Within r2SCAN, a Pb dopant on an Al site (next to 9 Al and 5 Ru) in Ru2Al3 (I4/mmm, tetragonal) (1 out of 15) is found to have a density of states within about 0.4 eV of the Fermi energy of 0.268 states/eV per atom.
MnAl12 (Im-3, cubic) was studied in TPSS, where its density of states within about 0.4 eV of the Fermi energy equals 0.293 states/eV per atom.
Ge2SiC (Cm, monoclinic) was studied in optB88-vdW, where its density of states within about 0.4 eV of the Fermi energy equals 0.065 states/eV per atom.
Within TPSS, B substituting for N (next to 2 Hf and 4 Zr) in Hf3ZrN4 (P4/mmm) (1 in 16) is found to have a density of states within about 0.4 eV of the Fermi energy of 0.287 states/eV per atom.